Calculated properties

crystal  system  functional  remark  d_min(Al–Ru), adsorbate Al to surface Ru [Å]  minimum Al(ads)-Al(surf) bond distance [Å]  d_min(C–Al), adsorbate C to surface Al [Å]  maximum Al-C bond length within the adsorbate [Å]
Al(CH3)3 adsorbed on Ru(10-15) precovered with 5.9 Al per nm²  1.35 nm² cell  rev-vdW-DF2  an adsorbed state may be short-lived; it may split as it lands  2.48  2.88  2.08  2.54